the appearance of H⁺ from gaseous CH2ClBr under electron impact (co-products: CHClBr + 2 e⁻) was studied in ωB97M-V//ωB97X-D3(BJ), where its thermochemical threshold E_th(0 K) equals 17.54 eV.
dissociative electron capture by gaseous SiClBr2 to give SiClBr + Br⁻ was studied in ωB97M-V//ωB97X-D3(BJ) (remark: not checked against measurements), where its thermochemical threshold E_th(0 K) equals -1.26 eV.
the gas-phase dissociative ionization e⁻ + Si(nPr)(OMe)3 → Si(OMe)3⁺ + nPr + 2 e⁻ was studied in ωB97M-V//ωB97X-D3(BJ) (remark: not checked against measurements), where its thermochemical threshold E_th(0 K) equals 10.03 eV.
Within B2GP-PLYP-D3(BJ)//ωB97X-D3(BJ), the gas-phase dissociative electron attachment e⁻ + BMe2(OEt) → BMe(OEt)⁻ + CH3 (remark: not checked against measurements) is found to have a thermochemical threshold E_th(0 K) of 4.21 eV.
the gas-phase dissociative ionization e⁻ + AlCl2(NEt2) → AlCl2⁺ + NEt2 + 2 e⁻ was studied in PBE0-D3(BJ)//ωB97X-D3(BJ) (remark: not checked against measurements), where its thermochemical threshold E_th(0 K) equals 11.67 eV.
the gas-phase dissociative ionization e⁻ + Hf(OtBu)2 → Hf(OtBu) + OtBu⁺ (rearranged) + 2 e⁻ was studied in r2SCAN-D4//ωB97X-D3(BJ) (remark: not checked against measurements), where its thermochemical threshold E_th(0 K) equals 10.93 eV.
Within PBE0-D3(BJ)//ωB97X-D3(BJ), F⁻ formation from gaseous SiFCl3 by electron-induced ion-pair dissociation, leaving SiCl3⁺ (remark: not checked against measurements) is found to have a thermochemical threshold E_th(0 K) of 11.06 eV.
the gas-phase dissociative electron attachment e⁻ + PH2(OSiMe3) → PH2 + OSiMe3⁻ was studied in PBE0-D3(BJ)//ωB97X-D3(BJ) (remark: not checked against measurements), where its thermochemical threshold E_th(0 K) equals 1.06 eV.
the dissociative (e,2e) ionization of gas-phase Ru(C2H4)(CO)4 to C2H4⁺ and neutral Ru(CO)4 was studied in r2SCAN-D4//ωB97X-D3(BJ) (remark: not checked against measurements), where its thermochemical threshold E_th(0 K) equals 11.42 eV.
the gas-phase dissociative electron attachment e⁻ + TiOF → TiF + O⁻ was studied in PBE0-D3(BJ)//ωB97X-D3(BJ) (remark: not checked against measurements), where its thermochemical threshold E_th(0 K) equals 5.19 eV.
the gas-phase dissociative electron attachment e⁻ + GeH2(SMe2) → GeH2⁻ + Me2S was studied in B2GP-PLYP-D3(BJ)//ωB97X-D3(BJ) (remark: not checked against measurements), where its thermochemical threshold E_th(0 K) equals 0.01 eV.
the gas-phase dissociative electron attachment e⁻ + SiH3(nPr) → SiH2(nPr) + H⁻ was studied in B2GP-PLYP-D3(BJ)//ωB97X-D3(BJ) (remark: not checked against measurements), where its thermochemical threshold E_th(0 K) equals 3.33 eV.
the gas-phase ion-pair formation e⁻ + AlMe3(C2H4) → AlMe3⁻ + C2H4⁺ + e⁻ was studied in r2SCAN-D4//ωB97X-D3(BJ) (remark: not checked against measurements), where its thermochemical threshold E_th(0 K) equals 10.44 eV.
Within r2SCAN-D4//ωB97X-D3(BJ), the gas-phase dissociative electron attachment e⁻ + HfCpH → HfCp + H⁻ (remark: not checked against measurements; a ground state's spin is unsure; a structure keeps a stray imaginary mode) is found to have a thermochemical threshold E_th(0 K) of 2.42 eV.
Within r2SCAN-D4//ωB97X-D3(BJ), the gas-phase dissociative ionization e⁻ + MoO2(Me-amd) → MoO2 + Me-amd⁺ (rearranged) + 2 e⁻ (Me-amd: N,N'-dimethylacetamidinato) (remark: not checked against measurements) is found to have a thermochemical threshold E_th(0 K) of 13.15 eV.
the gas-phase dissociative electron attachment e⁻ + BMeCl2 → BCl2 + CH3⁻ was studied in ωB97M-V//ωB97X-D3(BJ) (remark: not checked against measurements), where its thermochemical threshold E_th(0 K) equals 4.56 eV.